DFT results

compound; system; method; remark; result
CH3CH_ads on molybdenum (111); -; rev-vdW-DF2; this method missed its lab check; formation energy ΔE_f with respect to gaseous CH4 and H2 1.15 eV
chlorine substituting for oxygen in amorphous indium gallium zinc oxide (In:Ga:Zn = 5:1:6); O site, originally CN = 3 with r(O–Zn) = 1.90, 1.93 Å and r(O–In) = 2.09 Å, E_C − E_F = 0, w.r.t. ½Cl2 and ½O2; HSE06 (relaxed in HSE06); "a learned potential made the glass; not checked against measurements; one site in one model; includes a lasting rearrangement of the glass"; energy of formation for charge state +1 1.04 eV